Task: estimate the DFT-PBEsol result for A15 Mo₃Si (shear strain of +3% between the [110] and [001] directions) (remark: doubtful).
Answer: DOS within ~0.2 eV of E_F 0.491 states/eV per atom